Computed values

Bi12FeO20 in I222 by r2SCAN+U and HSE06 => ωLO,max 650 cm-1
Mn3SiS2F6 in C2 by r2SCAN+U and HSE06 => ωLO,max 798 cm-1
CaLa2CrO6 in P-1 by r2SCAN+U and HSE06 => ωLO,max 717 cm-1
MgS in R3m by r2SCAN => ωLO,max 435 cm-1 [observed: MgS (NaCl type, Fm-3m): zone-centre LO phonon = 430 cm⁻¹]